According to r2SCAN+rVV10 shifted to the HSE06 gap, orthorhombic RbK2LiCl4 (Cmcm, No. 63) has a long-wavelength refractive index of 1.55, a high-frequency relative permittivity of 2.41, a n at 589 nm of 1.57, a birefringence in the long-wavelength limit of 0.003, a birefringence (λ = 589 nm) of 0.003 and an Abbe's number of 51.